At the r²SCAN+D3(BJ)-ATM level, S incorporated on the N sublattice (SN) in pyrite-type palladium pernitride (space group Pa-3, cubic) (1-in-32 replacement) (remark: doubtful: it includes the strain energy of another functional's geometry) shows a substitution energy of -0.33 eV. At the PBEsol+DMFT level, the (110) surface of tetragonal Al5Pd4Co (space group P4/mmm, tetragonal) (4.2 Å slab) shows a highest long-lived on-site d-electron moment in the paramagnetic (PM) phase of 0.511 μ_B, a largest unscreened (instantaneous) d-shell local moment of 1.441 μ_B and a mass enhancement m*/m of 1.424. According to DFT-PBEsol, orthorhombic Ag4Pd10NbTa (space group Cmmm, orthorhombic) has a longitudinal sound speed in the polycrystalline material of 4.784 km/s, a transverse sound velocity v_t of the polycrystalline aggregate of 2.413 km/s and a Debye temperature from elastic wave velocities of 324.6 K. At the DFT-HSE06 level, neutral O at an interstitial site (O(i)) in trigonal AlIn2As3 (space group P-3m1, trigonal) (relative to the pure elements, supercell of 24 atoms) (remark: doubtful: it includes the strain energy of another functional's geometry) shows a defect formation enthalpy ΔH_f of -1.90 eV.